Computed values

According to DFT-r2SCAN, triclinic Rb$_{2}$Sb$_{2}$SSe$_{3}$ (P1) has an E$_{form}$ of -0.83 eV per atom.